DFT results

* BiPdTi in I4/mmm: r²SCAN reflectance (450 nm) 47 %, reflectance (550 nm) 49 %, reflectance (633 nm) 49 %, reflectance (650 nm) 49 %
* ScAsS in P4/nmm: r²SCAN reflectance (450 nm) 43 %, reflectance (550 nm) 50 %, reflectance (633 nm) 46 %, reflectance (650 nm) 47 %
* Sc5Mg2Ag2Zn in P4/mbm: r²SCAN reflectance (450 nm) 52 %, reflectance (550 nm) 56 %, reflectance (633 nm) 57 %, reflectance (650 nm) 57 %
* AlZn14Ag in Amm2: r²SCAN reflectance (450 nm) 85 %, reflectance (550 nm) 82 %, reflectance (633 nm) 79 %, reflectance (650 nm) 78 %
* RuLu in Pm-3m: r²SCAN reflectance (450 nm) 36 %, reflectance (550 nm) 41 %, reflectance (633 nm) 37 %, reflectance (650 nm) 38 %
* PdRhMo in I4mm: r²SCAN reflectance (450 nm) 66 %, reflectance (550 nm) 66 %, reflectance (633 nm) 67 %, reflectance (650 nm) 69 %
* Al4Ga5Zn2 in P-1: r²SCAN reflectance (450 nm) 92 %, reflectance (550 nm) 92 %, reflectance (633 nm) 92 %, reflectance (650 nm) 92 %
* Cu4Ho3Si4 in Immm: r²SCAN reflectance (450 nm) 47 %, reflectance (550 nm) 45 %, reflectance (633 nm) 50 %, reflectance (650 nm) 50 %